* OsSe2 (space group #205): PET-OMat-S (machine-learned potential) formation energy -0.2 eV/atom [experimental value: formation enthalpy -28.7 kcal/mol (298 K)]